Calculated properties

We ran RPBE on an N dangling bond (backed by two Si) near the interface of Si3N4 on GaN(1-100) (3.4 Å into the amorphous Si3N4 from interface 2, total charge 0, reaction: N• + H2 → N-H + H) (remark: one path at one site in one model; the released atom ends up bonded, not free; more than one step, with one saddle converged; not checked against measurements) and found that its saddle-point energy relative to the neutral dangling bond and H2 at infinite separation is 0.99 eV.